{"formula": "orthorhombic iridium monosilicide (IrSi)", "sg": "Pnma, No. 62", "case": "MnP structure with b < a < c, under uniaxial tensile stress in the [100] direction", "xc": "PBEsol", "true tensile stress σ at ε = 1% [GPa]": 3.54, "true tensile stress σ at ε = 2.5% [GPa]": 8.37, "true tensile stress σ at ε = 3.1% [GPa]": 10.2, "true tensile stress σ at ε = 3.8% [GPa]": 11.8, "true tensile stress σ at ε = 4.3% [GPa]": 12.7, "true tensile stress σ at ε = 4.6% [GPa]": 12.7}
{"formula": "thermal ALD of CuAl on Al/Cu-terminated η2-CuAl(001) (axes b < c < a) from Cu(P(CH3)3)(acac), then Al(C2H5)3", "case": "doses: 10 Pa for 2 s then 100 Pa for 10 s, with 5 s purges, acac: acetylacetonate", "xc": "a mean-field microkinetic model on RPBE//rev-vdW-DF2 (worse than guessing on published processes)", "remark": "this model missed its lab check; growth from the precursor alone may be false; the model has no sink for the precursor's carbon, so any that stays limits growth; saturation is unsure, as dense layers rebuild the surface; no growth of CuAl, with solid C favoured; that may be false, as this functional puts deposition too far uphill; the co-reactant alone keeps depositing its own metal", "net GPC (Al, 400 °C) [atoms/nm²]": 0.00, "net GPC (Cu, 400 °C) [atoms/nm²]": 0.00}